hybrid DFT (HSE06) predicts that Pb2ZrTiO6 in Pmm2 (+1% biaxial strain in the (001) plane) has a theoretical direct gap Eg,dir of 3.616 eV.